Calculated properties

Formula & Case & Theory & Remark & Result \\
\hline
InGaZnO4 (amorphous, 6.9 surface OH per nm²) & Zr atom (bonded to 4 Cl, and to 2 O of the surface) of intact adsorbed ZrCl4, coverage 0.86 per nm² & HSE06 ΔSCF on r²SCAN+rVV10 geometries & not checked against measurements; one small patch, and a learned potential made the glass; the surface is metastable, as it has a lower form; a bond of the surface opens; less sure for a transition metal in a compound & Zr 3d5/2 XPS peak shift in binding energy, referenced to Zr with 4 bonded Cl neighbours in ZrCl4 vapour -2.80 eV \\
C at an interstitial site near the interface between (11-20)-oriented 4H-SiC and its SiO2 overlayer & 4.7 Å into the amorphous SiO2 from interface 1, bonded to 2 O + 1 Si at charge +2, bonded to 1 O + 2 Si at charge -2 & HSE06 & one site in one model & total spin magnetization in charge state +2 0.00 μB; minimum bond length at the C atom (C–O bond), charge state +2 1.201 Å; atomic charge of C in the intrinsic atomic orbital basis, charge state +2 0.26 e \\
Si2H6(a) + Cl(a) → SiH3SiH2(a) + HCl(a) on CsCl-type RuSi(110) (Ru/Si-terminated) & - & RPBE//rev-vdW-DF2 & an adsorbate has partly split & barrier height from the separately adsorbed reactants 0.73 eV \\
a-InGaZnO (In:Ga:Zn = 2:1:1) & O atom (bonded to 2 In and 1 Ga; 2.35 Å from the defect) at an O vacancy holding two H (charge +2; as one H on metal and a hydroxyl; the missing O was bonded to 1 In, 1 Ga and 2 Zn; nearest metals In at 1.8 Å, Zn at 2.0 Å, Zn at 2.2 Å, Ga at 2.4 Å and Zn at 3.6 Å) & r²SCAN & such values missed their lab check; a learned potential made the glass & C_Q(¹⁷O) -5.22 MHz; quadrupolar asymmetry parameter η_Q 0.81 \\
bixbyite In2O3 & substitutional copper impurity at the indium site, charge -1, spin 1/2, on the In site with 6 O at a mean 2.19 Å, about C2 symmetry, nucleus: Cu with 4 O at 1.99 to 2.17 Å, part of the defect and with the most spin & PBEsol on HSE06 geometries & transition-metal guests' couplings missed their lab check; the orbital term is left out, and may be large & axial hyperfine parameter b of copper-63 (A∥ = a_iso + 2b) -193 MHz \\
borophosphosilicate glass with three B and two P to 14 Si (modelled as Si28B6P4O75) & one NO molecule, at one cell's bottleneck, in a ring of 4 Si, 1 B, 2 P and 7 O atoms, centred 1.88 Å from the nearest atom of the undisturbed glass, closest contact N to O 2.33 Å & rev-vdW-DF2 on r²SCAN+rVV10 geometries & not checked against measurements; the glass is a bond-switching model; the search can miss sites where the gas takes an electron or reacts & permeation barrier (highest point on the lowest-barrier path through the glass, relative to the free gas) 1.04 eV; migration energy E_m (deepest site to the peak of the lowest-barrier path across the glass) 1.37 eV \\
reaction MoH2Cp2* → MoH2(cyclo[CCHCHCHCH])(Cp)* + H* on Si-terminated Mo3Si(110) & - & rev-vdW-DF2 & this method missed its lab check & E_a from the adsorbed reactant 0.20 eV; E_TS − E(gas-phase reactant) -1.23 eV \\
amorphous Ga-Zn oxide (Ga:Zn = 1:2) & Zn atom (neighbours O at 1.88, 1.94, 1.97 and 2.01 Å; nearest metal Ga at 2.98 Å; 5.96 Å from the defect) at an O vacancy holding one H (charge 0; as H on metal; the missing O was bonded to 4 Zn; nearest metals Zn at 1.7 Å, Zn at 2.0 Å, Zn at 2.3 Å, Zn at 2.7 Å and Zn at 3.2 Å) & LAK on r²SCAN geometries & a learned potential made the glass; it may ionize in a larger cell; this form is never the stable one in HSE06 & s-projected atomic spin population (PAW sphere) 0.003 electrons; p-projected spin density integrated over the atomic PAW sphere 0.004 electrons; on-site d spin population (PAW sphere) 0.003 electrons \\